Crystal & Case & Theory & Remark & Core-level Ru 3d5/2 binding energy (from the Fermi level, calibrated to one measured line) [eV] & Core-level Ru 3d5/2 binding-energy shift (relative to the substrate's own line) [eV] \\
\hline
pristine Ru(0001) & surface Ru atom (bonded to 9 Ru, and to Cl and Al of the adsorbate; level with the adsorbate-free surface's top heavy atom; one of 2 alike) beside intact adsorbed AlMeCl2, coverage 0.99 per nm² & PBEsol ΔSCF on r²SCAN+rVV10 geometries & its lab check passed, but had no case like this; at best metastable, as a reacted form is lower & 279.81 & -0.19 \\